Formula & Space group & System & Functional & Remark & Defect formation energy [eV] \\
\hline
InGa6AlSb8 & P1 & neutral Sb vacancy (site 7 of 8), 32-atom cell, from the pure elements & TM & doubtful: it includes the strain energy of another functional's geometry & 2.84 \\